First-principles data

[DFT (PBE)] V6GeSe (Pm-3, #200): G = 103 GPa, E = 260 GPa
[DD-r2SCANH with spin-orbit coupling] BaTiWO6 (P6_322, #182): DD-r²SCANH Eg(min. direct) − Eg(fundamental) = 0.36 eV